rev-vdW-DF2 predicts that the reaction Mo(CO)6* → Mo(CO)5* + CO* on Mo(110) precovered with 4.6 NH per nm² (1.75 nm² cell) (remark: this method missed its lab check on clean surfaces' barriers; no saddle, as the path falls straight to the products) has a barrier along the proposed path, relative to the adsorbed reactant of 0.21 eV and a highest energy on the proposed pathway, relative to the vapour-phase reactant of -4.34 eV. RPBE//rev-vdW-DF2 predicts that the elementary step RuO(CH$_{2}$CHCHCH$_{2}$)* + * → RuO* + CH$_{2}$CHCHCH$_{2}$* on Ru(10-15) (remark: a bond is so stretched that an adsorbate may be little more than its pieces; the path may not begin at the reactant's pose; no saddle, as the path falls straight to the products) has a barrier along the proposed path, relative to the adsorbed reactant of 0.30 eV.